harmonic transition-state theory on r2SCAN+rVV10//rev-vdW-DF2 run on dissociation of adsorbed cyclo[C(CCH2)CHCH(O)CHCHCH] into cyclo[C(CCH)CHCH(O)CHCHCH]* and H* on Mo(111) (remark: the same calculation in rev-vdW-DF2 missed its lab check on barriers) finished: log10 of the forward rate constant in s⁻¹ (200 °C) = 11.3, log10 of the forward rate constant in s⁻¹ (300 °C) = 11.7, log10 of the forward rate constant in s⁻¹ (400 °C) = 12.0, log10 of the backward rate constant in s⁻¹ (300 °C, per site at unit coverages) = 6.2
harmonic transition-state theory on optB88-vdW//rev-vdW-DF2 run on CH3CH2CH2C* dissociation to CH3CH2CHC* + H* at the (211) surface of iridium (remark: the same calculation in rev-vdW-DF2 missed its lab check on barriers) finished: log10 of the forward rate constant in s⁻¹ (200 °C) = 8.4, log10 of the forward rate constant in s⁻¹ (300 °C) = 9.2, log10 of the forward rate constant in s⁻¹ (400 °C) = 9.8, log10 of the backward rate constant in s⁻¹ (300 °C, per site at unit coverages) = 6.0
harmonic transition-state theory on rev-vdW-DF2 run on the reaction Al(C2H5)3F* → Al(C2H5)3* + F* on Al-terminated RuAl(100) (remark: this method missed its lab check on barriers; only an estimate, as no saddle converged) finished: log10 of the forward rate constant in s⁻¹ (200 °C) = 5.3, log10 of the forward rate constant in s⁻¹ (300 °C) = 6.2, log10 of the forward rate constant in s⁻¹ (400 °C) = 6.8, log10 of the backward rate constant in s⁻¹ (300 °C, per site at unit coverages) = 8.0
harmonic transition-state theory on rev-vdW-DF2 run on surface reaction Al(Me-amd)(CH3)(ads) → Al(Me-amd)(ads) + CH3(ads) on NiAl(110) (Al/Ni termination), Me-amd: N,N'-dimethylacetamidinate (remark: this method missed its lab check on barriers) finished: log10 of the forward rate constant in s⁻¹ (200 °C) = 4.1, log10 of the forward rate constant in s⁻¹ (300 °C) = 5.6, log10 of the forward rate constant in s⁻¹ (400 °C) = 6.7, log10 of the backward rate constant in s⁻¹ (300 °C, per site at unit coverages) = 10.1
harmonic transition-state theory on rev-vdW-DF2 run on the reaction Ru(C2H5)(Cp)* → Ru(Cp)* + C2H5* on Ru(0001) (remark: this method missed its lab check on barriers; no saddle, as the path falls straight to the products) finished: log10 of the forward rate constant in s⁻¹ (200 °C) = 10.6, log10 of the forward rate constant in s⁻¹ (300 °C) = 11.0, log10 of the forward rate constant in s⁻¹ (400 °C) = 11.2, log10 of the backward rate constant in s⁻¹ (300 °C, per site at unit coverages) = 5.6
harmonic transition-state theory on r2SCAN+rVV10//rev-vdW-DF2 run on the reaction Rh(CH2CHCH2)* → Rh(CH2CHCH)* + H* on Al/Rh-terminated RhAl(110) (remark: the same calculation in rev-vdW-DF2 missed its lab check on barriers) finished: log10 of the forward rate constant in s⁻¹ (200 °C) = 6.8, log10 of the forward rate constant in s⁻¹ (300 °C) = 7.8, log10 of the forward rate constant in s⁻¹ (400 °C) = 8.5, log10 of the backward rate constant in s⁻¹ (300 °C, per site at unit coverages) = 7.9
harmonic transition-state theory on RPBE//rev-vdW-DF2 run on the reaction Ti(CH3CH(CH3)O)2(NH2)* → Ti(CH3CH(CH3)O)2(NH)* + H* on N/Ti-terminated TiN(100) finished: log10 of the forward rate constant in s⁻¹ (200 °C) = 4.7, log10 of the forward rate constant in s⁻¹ (300 °C) = 6.2, log10 of the forward rate constant in s⁻¹ (400 °C) = 7.2, log10 of the backward rate constant in s⁻¹ (300 °C, per site at unit coverages) = 8.2
harmonic transition-state theory on rev-vdW-DF2 run on SiH3SiH2SiH2(ads) → SiH2SiH2(ads) + SiH3(ads) on NbSi2(10-12) with Si termination (remark: this method missed its lab check on barriers) finished: log10 of the forward rate constant in s⁻¹ (200 °C) = 10.5, log10 of the forward rate constant in s⁻¹ (300 °C) = 10.9, log10 of the forward rate constant in s⁻¹ (400 °C) = 11.2
harmonic transition-state theory on RPBE//rev-vdW-DF2 run on reaction Cu(cod)* → Cu* + cod* on Al-terminated θ-CuAl2(001), cod: 1,5-cyclooctadiene (remark: the saddle has no imaginary mode on a rigid slab; the surface itself rearranges) finished: log10 of the forward rate constant in s⁻¹ (200 °C) = 7.0, log10 of the forward rate constant in s⁻¹ (300 °C) = 8.0, log10 of the forward rate constant in s⁻¹ (400 °C) = 8.8
harmonic transition-state theory on RPBE//rev-vdW-DF2 run on the reaction TaNCl2* → TaCl2* + N* on N-terminated ε-TaN(10-11) (remark: the saddle has no imaginary mode on a rigid slab) finished: log10 of the forward rate constant in s⁻¹ (200 °C) = -4.0, log10 of the forward rate constant in s⁻¹ (300 °C) = -1.1, log10 of the forward rate constant in s⁻¹ (400 °C) = 1.0, log10 of the backward rate constant in s⁻¹ (300 °C, per site at unit coverages) = 7.8
harmonic transition-state theory on RPBE//rev-vdW-DF2 run on the reaction CH2CCHCCH2* → CH2CCHCCH* + H* on Ni/Si-terminated NiSi(111) (remark: the surface itself rearranges) finished: log10 of the forward rate constant in s⁻¹ (200 °C) = -0.7, log10 of the forward rate constant in s⁻¹ (300 °C) = 1.7, log10 of the forward rate constant in s⁻¹ (400 °C) = 3.4, log10 of the backward rate constant in s⁻¹ (300 °C, per site at unit coverages) = -1.2
harmonic transition-state theory on RPBE//rev-vdW-DF2 run on dissociation of adsorbed N2H4 into 2 adsorbed NH2 on Ni(111) finished: log10 of the forward rate constant in s⁻¹ (200 °C) = 9.3, log10 of the forward rate constant in s⁻¹ (300 °C) = 10.1, log10 of the forward rate constant in s⁻¹ (400 °C) = 10.7, log10 of the backward rate constant in s⁻¹ (300 °C, per site at unit coverages) = -2.7, log10 of the reaction probability per collision from the gas (300 °C) = -4.1
harmonic transition-state theory on optB88-vdW//rev-vdW-DF2 run on elementary step CH3CHC(O)CHCHC* + O* → CH2CHC(O)CHCHC* + OH* on Rh(211) (remark: the same calculation in rev-vdW-DF2 missed its lab check on barriers) finished: log10 of the forward rate constant in s⁻¹ (200 °C, per site at unit coverages) = 0.1, log10 of the forward rate constant in s⁻¹ (300 °C, per site at unit coverages) = 2.2, log10 of the forward rate constant in s⁻¹ (400 °C, per site at unit coverages) = 3.7, log10 of the backward rate constant in s⁻¹ (300 °C, per site at unit coverages) = -1.7
harmonic transition-state theory on RPBE//rev-vdW-DF2 run on dissociation of adsorbed SiClCH3 into adsorbed CH3 and SiCl on the Si-terminated C54 TiSi2(111) surface finished: log10 of the forward rate constant in s⁻¹ (200 °C) = -0.4, log10 of the forward rate constant in s⁻¹ (300 °C) = 1.9, log10 of the forward rate constant in s⁻¹ (400 °C) = 3.5, log10 of the backward rate constant in s⁻¹ (300 °C, per site at unit coverages) = 6.7
harmonic transition-state theory on r2SCAN+rVV10//rev-vdW-DF2 run on SiCl3CH3(ads) → CH3(ads) + SiCl3(ads) on NiSi2(111) with Si termination (remark: the same calculation in rev-vdW-DF2 missed its lab check on barriers) finished: log10 of the forward rate constant in s⁻¹ (200 °C) = -6.8, log10 of the forward rate constant in s⁻¹ (300 °C) = -3.3, log10 of the forward rate constant in s⁻¹ (400 °C) = -0.9, log10 of the backward rate constant in s⁻¹ (300 °C, per site at unit coverages) = -11.2, log10 of the reaction probability per collision from the gas (300 °C) = -16.1
harmonic transition-state theory on optB88-vdW//rev-vdW-DF2 run on CH2NH* → CHNH* + H* on the Si-terminated tetragonal WSi2(112) surface (remark: the same calculation in rev-vdW-DF2 missed its lab check on barriers) finished: log10 of the forward rate constant in s⁻¹ (200 °C) = 2.0, log10 of the forward rate constant in s⁻¹ (300 °C) = 3.9, log10 of the forward rate constant in s⁻¹ (400 °C) = 5.3, log10 of the backward rate constant in s⁻¹ (300 °C, per site at unit coverages) = 5.1, log10 of the reaction probability per collision from the gas (300 °C) = 0.0
harmonic transition-state theory on r2SCAN+rVV10//rev-vdW-DF2 run on the reaction iPr-dad* → CH3CH(CH3)NCHCHNC(CH3)CH3* + H* on Al/Co-terminated CoAl(110), iPr-dad: 1,4-diisopropyl-1,4-diazabutadiene (remark: the same calculation in rev-vdW-DF2 missed its lab check on barriers; the slab's lower magnetic state isn't used) finished: log10 of the forward rate constant in s⁻¹ (200 °C) = 7.5, log10 of the forward rate constant in s⁻¹ (300 °C) = 8.4, log10 of the forward rate constant in s⁻¹ (400 °C) = 9.0, log10 of the backward rate constant in s⁻¹ (300 °C, per site at unit coverages) = 5.5, log10 of the reaction probability per collision from the gas (300 °C) = 0.0
harmonic transition-state theory on rev-vdW-DF2 run on elementary step CH3NC* + O* → CH2NC* + OH* on Cu(111) (remark: this method missed its lab check on barriers) finished: log10 of the forward rate constant in s⁻¹ (200 °C, per site at unit coverages) = 7.3, log10 of the forward rate constant in s⁻¹ (300 °C, per site at unit coverages) = 8.1, log10 of the forward rate constant in s⁻¹ (400 °C, per site at unit coverages) = 8.7, log10 of the backward rate constant in s⁻¹ (300 °C, per site at unit coverages) = 10.1
harmonic transition-state theory on optB88-vdW//rev-vdW-DF2 run on the reaction HCO* → CH* + O* on Si-terminated hexagonal MoSi2(10-11) (remark: the same calculation in rev-vdW-DF2 missed its lab check on barriers) finished: log10 of the forward rate constant in s⁻¹ (200 °C) = 8.9, log10 of the forward rate constant in s⁻¹ (300 °C) = 9.6, log10 of the forward rate constant in s⁻¹ (400 °C) = 10.2, log10 of the backward rate constant in s⁻¹ (300 °C, per site at unit coverages) = 0.8
harmonic transition-state theory on optB88-vdW//rev-vdW-DF2 run on MoO2Cl2_ads + H_ads → MoO2Cl_ads + HCl_ads on Mo2N(001) (β phase, Mo/N-terminated) (remark: the same calculation in rev-vdW-DF2 missed its lab check on barriers; probably too high; only an estimate, as no saddle converged) finished: log10 of the forward rate constant in s⁻¹ (200 °C, per site at unit coverages) = -11.4, log10 of the forward rate constant in s⁻¹ (300 °C, per site at unit coverages) = -6.8, log10 of the forward rate constant in s⁻¹ (400 °C, per site at unit coverages) = -3.5, log10 of the backward rate constant in s⁻¹ (300 °C, per site at unit coverages) = 11.8